DFT results

C₁₆H₁₆N₂Se₄ (P1̄), constrained to the C₁₆H₁₆N₂S₄ lattice / DD-RSH-CAM / computed smallest direct gap 3.112 eV
CoFe (C2/m), biaxially strained by +3% in the (001) plane, cell otherwise fixed / PBEsol / density of states within about 0.2 eV of the Fermi level 1.953 states/eV per atom / mean Fermi velocity 1.946 10⁵ m/s / spin polarisation near the Fermi level 29.96 % / largest spin moment on one atom 1.016 μB / energy relative to the unstrained cell 28.79 meV/atom / mean in-plane stress, positive in tension 11.61 GPa [experiment: unstrained CoFe (Pm-3m): ordered moment 2.8 μB (for Fe, ordered alloy, approximate, neutron diffraction and magnetization)]
Sr₆TaS₈ (Fm3̄m) / SOGGA / volume 26.7 Å³/atom
Ta3Ni (Pm-3n), on the lattice of Ta3Ru / OFR2 / magnetic moment 0.00 μB/atom
α-CF₄, P = 4 GPa / HSE06+D3 / electron effective mass 0.63 m_e
Hf₃PtS₂Se₆ (P2/m), [010] axis strained uniaxially by -1% / HSE06+D3 / lattice constant a 6.312 Å / lattice constant b 3.644 Å / lattice constant c 12.40 Å / density 7.388 g/cm³ / mean distance to the nearest neighbour 2.561 Å / shortest distance from Pt to its first shell of neighbours 2.408 Å
PtNi₈ (I4/mmm) / PET-OMat-S (machine-learned potential) / bulk modulus 206 GPa
Fe₂Pt (C2/m) / r2SCAN / largest spin moment on one atom 3.068 μB